When a nitrogen interstitial in Si (elemental silicon) (net magnetization 1 μB (q = 0), 0 μB (q = -1), metastable geometry for q = -1) is calculated with HISS, the mass-weighted structural difference ΔQ = (Σ mi ΔR_i²)^½ between charge states 0 and -1 is 2.56 amu^½ Å and the max. atomic displacement, 0/-1 is 0.30 Å. When a fluorine–hydrogen defect pair (F_i–H_i) in baddeleyite-type hafnium(IV) oxide (net magnetization 0 μB (q = 0), 1 μB (q = -1)) is calculated with HSE (remark: one charge is never the lowest (negative U)), the mass-weighted structural difference ΔQ = (Σ mi ΔR_i²)^½ between charge states 0 and -1 is 2.35 amu^½ Å and the max. atomic displacement, 0/-1 is 0.19 Å.